Computed values

Q: What does r²SCAN give for the (001) surface of TiTa2Bi (P4/nmm)?
A: The vacuum work function is 4.1 eV.

Task: estimate the r²SCAN result for ScGeO(101) surface (#129).
Answer: vacuum work function 4.3 eV

Task: estimate the r²SCAN result for the (10-10) surface plane of yttrium cobalt germanide Y3Co8Ge (#194).
Answer: vacuum work function 3.1 eV

Q: What does r²SCAN give for intermetallic CoRh3(10-10) surface (#194)?
A: The vacuum work function is 4.8 eV.

Q: What does r2SCAN+rVV10 give for the (110) surface plane of lanthanum zinc aluminum silicide LaZn2AlSi (#44)?
A: The vacuum work function is 3.8 eV.

Task: estimate the r²SCAN result for intermetallic ZrZn3(21-30) surface (#194).
Answer: vacuum work function 4.4 eV

Q: What does r²SCAN give for the (100) surface plane of scandium gold germanide ScAuGe (#216)?
A: The vacuum work function is 3.9 eV.

Q: What does r²SCAN give for the (10-1) surface plane of lanthanum iron antimonide La3Fe2Sb6 (#11)?
A: The vacuum work function is 4.4 eV.